- delafossite CuRhO₂ (space group #166): r2SCAN meta-GGA (remark: doubtful) hole conductivity effective mass (directional harmonic mean) 2.112 m0